Calculated properties

Formula, Space group, System, Method, Remark, Conduction-band effective mass [mₑ]
TiGeO4, No. 82, biaxially strained by +1.5% in the (001) plane, PBEsol, -, 2.34
HgCdCu4Cl8, No. 38, keeping the Cu4CdHgBr8 lattice, PBEsol, doubtful: the gap is so narrow that the bands may be inverted, 0.21
C22H12Se4, P-1, -, LDA, -, 1.94
C9H4Cl3IO, No. 2, at p = 1.5 GPa, r2SCAN+D3(BJ)-ATM, doubtful, 2.34